Compound	System	Method	Remark	q_Bader of the reacting Pt atom at the TS [e]	q_Bader of the reacting Mo atom at the TS [e]	q_Bader of the reacting Cl atom at the TS [e]
bare Pt(111)	reaction MoCl5 → MoCl4* + Cl* (dissociative adsorption), 1.07 nm² cell	r2SCAN+rVV10	its electronic state is in doubt	-0.22	1.71	-0.39